{"formula": "Nd2TiNb2O10", "sg": "P21/c", "xc": "r²SCAN+rVV10", "shear modulus [GPa]": 62, "Young's modulus [GPa]": 167}
{"formula": "Ca2Mg2TiSiO8", "sg": "Pmn21", "xc": "r²SCANh", "theoretical band gap [eV]": 6.16}